First-principles data

When PbFCl-type yttrium sulfide fluoride is calculated with DFT-HSE06, the calculated lowest direct band-gap energy E_dir is 2.237 eV, the arithmetic mean of the Voigt and Reuss shear moduli is 59.12 GPa, the polycrystalline Young's modulus (Hill) is 150.9 GPa, the elastic constant C11 is 187.6 GPa, the elastic constant C12 is 77.66 GPa and the elastic constant C13 is 75.35 GPa.